DFT results

According to PET-OMat-S (machine-learned potential), MnGa2SbO8 (Cmmm, #65) has a Hill shear modulus of 58.91 GPa, a Young's modulus E in the Hill approximation of 158.5 GPa, a Voigt-Reuss-Hill Poisson ratio ν_VRH of 0.345, a longitudinal acoustic velocity (polycrystalline average) of 6.602 km s⁻¹, a speed of sound (shear waves, polycrystal) of 3.211 km s⁻¹ and a Debye characteristic temperature from elastic data of 486.6 K.